Ca2SrAs2P (Amm2) by vdW-DF-cx (remark: doubtful: it includes the strain energy of another functional's geometry) -> Ca3As2P–Sr3As2P mixing energy (P-62m endmembers as reference) 11.97 meV/atom
Ca3Sr3As4P2 (P-62m) by BEEF-vdW (remark: doubtful: it includes the strain energy of another functional's geometry) -> Ca3As2P–Sr3As2P mixing energy (P-62m endmembers as reference) 11.96 meV/atom
Sr5CaAs4P2 (Amm2) by DFT (LDA) (remark: doubtful: it includes the strain energy of another functional's geometry) -> Ca3As2P–Sr3As2P mixing energy (P-62m endmembers as reference) 6.137 meV/atom